DFT results

compound	space group	case	theory	result	measured
ordered Sc0.6In0.4N	I4/mmm, no. 139	-	DFT (PBEsol)	elastic constant C33 333.0 GPa; elastic constant C44 139.1 GPa; Poisson's ratio (Hill average) 0.232; longitudinal speed of sound in a polycrystal 7.775 km/s; transverse speed of sound in a polycrystal 4.594 km/s; elastic Debye temperature 666.2 K	-
YInN2	R-3m, no. 166	keeping the ScInN2 lattice	DFT (PBE)	elastic constant C33 401.1 GPa; elastic constant C44 106.5 GPa; Poisson's ratio (Hill average) 0.299; longitudinal speed of sound in a polycrystal 7.348 km/s; transverse speed of sound in a polycrystal 3.931 km/s; elastic Debye temperature 566.5 K	-
defect chalcopyrite CdGa2S4	I-4	-	r2SCAN meta-GGA	elastic constant C33 60.04 GPa; elastic constant C44 34.96 GPa; Poisson's ratio (Hill average) 0.273; longitudinal speed of sound in a polycrystal 4.343 km/s; transverse speed of sound in a polycrystal 2.427 km/s; elastic Debye temperature 283.4 K	CdGa2S4 (phase not stated): Debye temperature = 394 K (100 K, calorimetric, effective value from heat capacity at the stated temperature)
Sn2GePb	P-4m2, no. 115	-	vdW-DF2	elastic constant C33 37.51 GPa; elastic constant C44 14.93 GPa; Poisson's ratio (Hill average) 0.310; longitudinal speed of sound in a polycrystal 2.774 km/s; transverse speed of sound in a polycrystal 1.456 km/s; elastic Debye temperature 142.2 K	-
PbSi5	P3m1, no. 156	-	DFT-LDA	elastic constant C33 165.6 GPa; elastic constant C44 44.18 GPa; Poisson's ratio (Hill average) 0.257; longitudinal speed of sound in a polycrystal 5.648 km/s; transverse speed of sound in a polycrystal 3.230 km/s; elastic Debye temperature 381.6 K	-
SnSSe	P3m1, no. 156	-	PBE+D3(BJ)	elastic constant C33 31.97 GPa; elastic constant C44 11.58 GPa	-
1T-ZrSe2	P-3m1	on the lattice of SnSe2	vdW-DF-cx	elastic constant C33 43.96 GPa; elastic constant C44 14.29 GPa; Poisson's ratio (Hill average) 0.202	-
Sc2SeTe2	R-3m	-	rev-vdW-DF2	elastic constant C33 43.55 GPa; elastic constant C44 12.02 GPa; Poisson's ratio (Hill average) 0.238	-
Li2ZrWO6	P4/m, no. 83	-	PBE+U	elastic constant C33 434.8 GPa; elastic constant C44 54.08 GPa	-
wurtzite MgTe	P63mc	-	DFT (PBE)	elastic constant C33 57.24 GPa; elastic constant C44 11.21 GPa; Poisson's ratio (Hill average) 0.341; longitudinal speed of sound in a polycrystal 3.736 km/s; transverse speed of sound in a polycrystal 1.835 km/s; elastic Debye temperature 187.6 K	-
MgHgSeTe	R3m, no. 160	-	DFT (PBEsol)	elastic constant C33 60.93 GPa; elastic constant C44 11.19 GPa; Poisson's ratio (Hill average) 0.354; longitudinal speed of sound in a polycrystal 3.201 km/s; transverse speed of sound in a polycrystal 1.521 km/s; elastic Debye temperature 163.1 K	-
wurtzite AlN	P63mc	-	DFT (PBEsol)	elastic constant C33 356.2 GPa; elastic constant C44 112.0 GPa; Poisson's ratio (Hill average) 0.251; Vickers hardness (empirical estimate) 18.16 GPa; longitudinal speed of sound in a polycrystal 10.54 km/s; transverse speed of sound in a polycrystal 6.077 km/s	C33 = 395 GPa (wurtzite), C44 = 124 GPa (wurtzite), Poisson's ratio = 0.25 (ceramic, 298 K), Knoop hardness = 1230 kgf/mm² (100 g load), longitudinal speed of sound = 10.127 km/s (wurtzite), transverse speed of sound = 6.333 km/s (wurtzite)